compound & symmetry & functional & magnetization M [μ_B/atom] \\
\hline
tetragonal Ag16Ga7Al8AsS32 & I-4 & r2SCANh & 0.00 \\